Calculated properties

compound & symmetry & case & theory & remark & result & experiment \\
\hline
ScIrCoIn & F-43m & neutral In-on-Sc antisite, 32-atom cell & PBEsol+SOC & - & density of states within about 0.4 eV of the Fermi energy 0.505 states/eV per atom & - \\
hexagonal Sn8Co & P-62m & - & PBEsol & - & C33 75.32 GPa; C44 13.96 GPa; νH 0.414; vL (polycrystal) 3.003 km s⁻¹; S-wave velocity of the polycrystalline material 1.149 km s⁻¹; elastic Debye temperature θD 133.8 K & - \\
tetragonal Au2RhSc3 & P4/mmm & (101) facet, 9.4 Å film & PBEsol & doubtful & density of states within about 0.2 eV of the Fermi energy 0.882 states/eV per atom & - \\
tetragonal Mo3Ta2 & P4/mmm & (110) facet, 9.0 Å film & r2SCAN & doubtful & density of states within about 0.2 eV of the Fermi energy 0.664 states/eV per atom & - \\
B2 TiRu & Pm-3m & Ag substituting for Ti, 1 in 16 & r2SCAN & - & density of states within about 0.4 eV of the Fermi energy 0.331 states/eV per atom & - \\
tetragonal Cu2Ba4HgZnO8 & I4/mmm & - & PBEsol & - & density of states within about 0.4 eV of the Fermi energy 0.100 states/eV per atom; formation energy referenced to the P4/mmm phases of HgBa2CuO4 and ZnBa2CuO4 1.340 meV atom⁻¹ & - \\
rhombohedral Mo2VC2 & R-3m & - & r2SCAN+SOC & doubtful: it includes the strain energy of another functional's geometry & E_form -0.30 eV atom⁻¹ & - \\
Si5Ge3Sn2 & Cm & - & r2SCAN & - & avg. distance from Sn to its 4 NNs 2.594 Å & - \\
monoclinic Hg2CdTe3 & Cc & (010) facet, 6.9 Å film & r2SCAN & - & CBM depth below vacuum 3.91 eV & - \\
orthorhombic Pt3PdGe2 & Pmc21 & neutral Pt vacancy (site 3 of 3), 24-atom cell & MS0 & - & density of states within about 0.4 eV of the Fermi energy 0.220 states/eV per atom & - \\
T′-La2CuO4 & I4/mmm & P substituting for Cu, 1 in 5 & r2SCAN & - & density of states within about 0.4 eV of the Fermi energy 0.113 states/eV per atom & - \\
tetragonal Rh2FeTi3 & P4/mmm & (101) facet, 11.2 Å film & PET-OMat-S (machine-learned potential) & - & surface formation energy 2.18 J/m^2 & - \\
trigonal Sn2Si9C & P3m1 & Co replacing Si (site 6 of 9), 1 in 27 & r2SCAN & - & density of states within about 0.4 eV of the Fermi energy 0.194 states/eV per atom & - \\
hexagonal NiCeAs & P-6m2 & - & r2SCAN & - & highest spin magnetic moment among all atomic sites 0.878 μ_B & - \\
rhombohedral Al5CuNi2 & R3m & - & r2SCAN & - & density of states within about 0.4 eV of the Fermi energy 0.433 states/eV per atom & - \\
In5GaPSb5 & Cm & Mg substituting for In (site 1 of 5), 1 in 15 & PET-OMat-S+D3(BJ) (machine-learned potential) & - & energy of substitution -0.09 eV & - \\
ScIn2GaN4 & C2/m & (010) surface, 6.4 Å film & AM05 & doubtful: it includes the strain energy of another functional's geometry & surface formation energy 1.82 J/m^2 & - \\
RbPbAs & P63mc & neutral As vacancy, 24-atom cell, from the pure elements & HSE06 & doubtful: it includes the strain energy of another functional's geometry & formation energy E_f 1.46 eV & - \\
monoclinic Ga3AlIn3P2As5 & Cm & - & PBEsol & - & me* 0.04 m_e & - \\
Ca4AuSnN2 & Amm2 & - & HSE06 & doubtful: it includes the strain energy of another functional's geometry & E_form -0.72 eV atom⁻¹ & - \\
orthorhombic GaCaSrSi & Amm2 & W replacing Ca, 1 in 7 & OFR2 & doubtful: it includes the strain energy of another functional's geometry & energy of substitution 4.08 eV & - \\
hexagonal In3CuAg3 & P63/mmc & (10-11) facet, 7.6 Å film & HSEsol & - & WF 4.09 eV & - \\
monoclinic PtTi7C5 & Cm & far pair & GFN1-xTB (tight binding) & doubtful: it includes the strain energy of another functional's geometry & pair association energy (negative favors association) 1.656 eV & - \\
FeNi6 & R-3 & (10-11) surface, 12.3 Å film & HSE06 & - & calculated E_gap 0.00 eV & - \\
Ta3NbSe8 & P-3m1 & - & HSE12s & - & density of states within about 0.4 eV of the Fermi energy 0.430 states/eV per atom & - \\
chalcopyrite CuBSe2 & I-42d & (110) facet, 9.3 Å film & PBEsol & - & E_vac − E_VBM 5.12 eV & - \\
monoclinic Cd6SSe4Te & C2 & (100) facet, 6.5 Å film & GW (G0W0 from r2SCAN) & - & calculated E_gap 3.21 eV & - \\
HfTaSi2C4 & P3m1 & - & r2SCAN & - & density of states within about 0.2 eV of the Fermi energy 0.359 states/eV per atom & - \\
tetragonal Nb2La2O5S2 & I4/mmm & neutral interstitial B, 33-atom cell & r2SCAN+SOC & - & density of states within about 0.4 eV of the Fermi energy 0.098 states/eV per atom & - \\
tetragonal AlTa2 & I4/mcm & - & LDA & doubtful: it includes the strain energy of another functional's geometry & E_form -0.11 eV atom⁻¹ & AlTa2 (P42/mnm): formation enthalpy = -34.2 kJ/mol (298 K, Knudsen effusion mass spectrometry) \\
Sn2ZnO3 & Pmn21 & sheet, 2 layers & HSE12 & - & E_vac − E_VBM 5.51 eV & - \\
trigonal HfSrB2C2 & P-3m1 & - & PBEsol & - & E_form -0.23 eV atom⁻¹ & - \\